Formula & Symmetry & Case & Functional & Mean transverse normal strain [%] \\
\hline
theta-TaN & P-6m2, hexagonal & +1.6% uniaxial strain along [1-100] & DFT (PBEsol) & -0.327 \\